First-principles data

| formula | symmetry | case | theory | remark | workfunction [eV] |
|---|---|---|---|---|---|
| K2IrCl2Br4 | C2/m | (001) surface, 11.7 Å film | vdW-DF-cx | doubtful | 5.84 |
| ordered BiSbS₀.₅Te₂.₅ | - | neutral V_Bi center (next to 2 S and 4 Te) in a sheet, periodic cell with 20 atoms | r2SCAN+D3(BJ) | doubtful: the cell, or its vacuum, may be too small for this result | 5.30 |
| ScZrIn | P6₃/mmc, No. 194 | (101̄0) facet, slab thickness = 13.0 Å | r2SCAN+D3(BJ)-ATM | - | 3.59 |
| Mg₄PdAu₂ | R3̄m, No. 166 | (0001) facet, slab thickness = 14.6 Å | HSE06 | - | 3.49 |
| TiPtAu | - | (001) film, about 8 Å thick (on the ordered crystal's own axes), with Zn for the outermost Au | r2SCAN | - | 4.46 |
| ScAl₂ | P6₃/mmc, No. 194 | (101̄0) facet, slab thickness = 4.6 Å | MVS | - | 3.72 |
| CaAg₂In | - | (101̄0) thin film, slab thickness of about 8 Å, indexed in the ordered cell, Ag atoms nearest the surface replaced with Zn | HISS | - | 3.36 |
| Y₄ScSe₄ | I4/m, No. 87 | (110) facet, slab thickness = 18.5 Å | r2SCAN | - | 3.09 |